Calculated properties

HSE06-D3(BJ) on r2SCAN+rVV10 geometries predicts that an antiparallel bilayer of GaSe-type AlSe on SnS2 in AbC BaaB stacking (sites lettered from the bottom, anions in capitals, strained to a common lattice) (remark: not checked against measurements; sensitive to the layer spacing, which this method didn't relax) has an energy relative to AbC AccA stacking of 6.20 meV per unit cell.
r2SCAN+rVV10 predicts that a bilayer of GaSe-type Ga2SeTe (Te-Ga-Ga-Se from the bottom) on SnSe2 with its upper layer shifted 5/6 of the cell's long diagonal from AbC CbbC stacking (sites lettered from the bottom, anions in capitals, strained to a common lattice, AbC AccA is at 1/3) (remark: not checked against measurements; rough, as the gap is nearly or fully closed) has an energy relative to AbC AccA stacking of 57.75 meV per unit cell, an interlayer spacing between the facing atomic planes of 3.779 Å and an electrostatic potential step (vacuum above minus below) of -121.9 mV.